Calculated properties

O interstitial near the interface of SiO₂ on the (0001) and (000-1) faces of 4H-SiC, model 3, 0.3 Å into the 4H-SiC from interface 1, the Si face, (0001), of 4H-SiC against SiO2, bonded to 2 Si at charge 0, bonded to 2 Si at charge -2; HSE06 (remark: one site in one model; a metastable level; its depth differs with its charge; this method missed its lab check); transition level above valence band of 4H-SiC (-1/-2): 1.35 eV; transition level below conduction band of 4H-SiC (-1/-2): 1.78 eV; transition level above valence band of amorphous SiO2 (-1/-2): 3.96 eV; transition level below conduction band of amorphous SiO2 (-1/-2): 3.51 eV